Computed values

formula  case  theory  remark  result
atomic H adsorbed on Si-terminated tetragonal MoSi2(112) precovered with 9.7 N per nm²  1.24 nm² cell  RPBE//rev-vdW-DF2  the same calculation in rev-vdW-DF2 missed its lab check on clean surfaces; the surface itself rearranges; the layer rearranges into a lower form than its reference; may include a further rebuilding of the surface  formation energy (against H2(g)) -0.53 eV; change in adsorption energy from the clean surface (positive if weaker) -0.05 eV
free-standing HfO2 slab (parent phase: antipolar orthorhombic Pbca, orientation: (001), cation layers: 6)  Miller indices referred to a 10.0 × 5.2 × 5.0 Å cell, NH substituted for O, 2 per 52 Å² surface cell on each side  r2SCAN+rVV10  not checked against measurements  spacing between cation layers 1 and 2 (counted from the surface, mean of both faces) 2.227 Å; spacing between cation layers 2 and 3 (counted from the surface, mean of both faces) 2.568 Å; spacing between cation layers 3 and 4 (counted from the surface, mean of both faces) 2.514 Å